SnPtS2Se2 in Pm, #6, 2D sheet, 3-layer slab
functional: DFT (LDA)
calculated minimum direct band gap: 0.778 eV

(11-20) BeCdZnSe3 surface in P3m1, #156, 7.9 Å thick
functional: GLLB-SC
calculated minimum direct band gap: 3.383 eV

(100) GeSi5 surface in Imm2, #44, H-passivated thin film, t = 7.7 Å
functional: HSEsol
calculated minimum direct band gap: 1.841 eV

Sn2S3Se in Pm, sheet, 3 layers
functional: DFT (LDA)
calculated minimum direct band gap: 0.783 eV

BiSb5Te9 in Cm, #8, 2D sheet, 1 layer thick
functional: PBE+D3(BJ)
calculated minimum direct band gap: 0.943 eV

tetragonal TlInSe2 in I4/mcm
functional: DFT (LDA)
calculated minimum direct band gap: 0.413 eV
measured: smallest direct gap = 1.36 eV (TlSe type, single crystal, forbidden direct transition, extrapolated to zero pressure, optical absorption)

(110) zincblende CdS surface in F-43m, #216, 16.8 Å thick
functional: HSE06@PBE
calculated minimum direct band gap: 2.218 eV
measured: bulk CdS (zincblende, F-43m): band gap = 2.4 eV (300 K, direct)

(0001) SnO2 surface in P3121, #152, 6.3 Å thick
functional: DFT-PBEsol
calculated minimum direct band gap: 1.512 eV
measured: SnO2 (P42/mnm): band gap = 3.6 eV (n-type)